1. TaIrSi in F-43m: DFT-r2SCAN mh* (harmonic average over directions) 0.676 mₑ
2. BaSbH in R3m: GLLB-SC mh* (harmonic average over directions) 0.290 mₑ
3. Ag2SrSnCl6 in R3: LDA (VWN) (remark: doubtful) mh* (harmonic average over directions) 1.431 mₑ
4. KN3 in R-3m: DFT-r2SCAN mh* (harmonic average over directions) 2.322 mₑ
5. BaPbNb2N2O4 in I4mm: TM mh* (harmonic average over directions) 0.632 mₑ
6. Ag2AlBO4 in I-4: vdW-DF3-opt2 (remark: doubtful) mh* (harmonic average over directions) 2.813 mₑ
7. HgZnS2 in Pna21: DFT-PBEsol mh* (harmonic average over directions) 0.229 mₑ
8. MgCd5Se4Te2 in P31m: DFT-r2SCAN mh* (harmonic average over directions) 0.314 mₑ
9. Cs2TlTaSe4 in I-42m: r2SCAN+D3(BJ)-ATM (remark: doubtful) mh* (harmonic average over directions) 1.416 mₑ
10. SrPtWO6 in P312: DFT-PBEsol mh* (harmonic average over directions) 1.572 mₑ, Hill-averaged shear modulus GH 38.71 GPa, E_VRH 102.9 GPa, elastic tensor component C11 194.8 GPa, elastic tensor component C12 108.4 GPa
11. Li2BaSiS4 in I-42m: DFT-r2SCAN mh* (harmonic average over directions) 0.955 mₑ
12. Ga4NAs2Sb in I-42m: DFT-r2SCAN mh* (harmonic average over directions) 0.152 mₑ
13. MgLi4P2 in P4_2/mnm: DFT-PBEsol mh* (harmonic average over directions) 0.417 mₑ
14. ScAgSeTe in R-3m: DFT-PBEsol mh* (harmonic average over directions) 0.681 mₑ
15. Hf4Pt3NiGe4 in R3m: DFT-PBEsol mh* (harmonic average over directions) 0.431 mₑ, Hill-averaged shear modulus GH 68.69 GPa, E_VRH 180.4 GPa, elastic tensor component C11 258.4 GPa, elastic tensor component C12 117.4 GPa
16. CaAl2Ge2O8 in P-3: DFT-HSE06 (remark: doubtful) mh* (harmonic average over directions) 5.018 mₑ
17. Li2CaGeSe2S2 in Fmm2: r2SCAN+SOC mh* (harmonic average over directions) 0.686 mₑ
18. Hg3NBr3 in Pm: DFT-r2SCAN mh* (harmonic average over directions) 0.986 mₑ
19. NaMg3ZnPAs2 in Pmm2: DFT (LDA) (remark: doubtful) mh* (harmonic average over directions) 0.300 mₑ
20. PtPbF6 in R-3: r2SCAN+rVV10 mh* (harmonic average over directions) 1.841 mₑ
21. K2PbGeBr6 in R3: DFT-r2SCAN mh* (harmonic average over directions) 0.301 mₑ
22. KMgRhCl6 in P312: DFT-PBEsol (remark: doubtful) mh* (harmonic average over directions) 3.885 mₑ
23. LiAlS2 in I-42d: DFT-r2SCAN mh* (harmonic average over directions) 0.758 mₑ
24. VNO2F6 in Cmmm: optPBE-vdW (remark: doubtful) mh* (harmonic average over directions) 5.954 mₑ